Simulation summary

| Crystal | Space group | System | Functional | ΔE vs. the undeformed cell [meV per atom] | Uniaxial normal stress (compression negative) [GPa] |
|---|---|---|---|---|---|
| Zn$_3$P$_2$O$_8$ | C2/c | +2.4% strain along [001], no Poisson relaxation | DFT-PBE | 1.163 | 1.544 |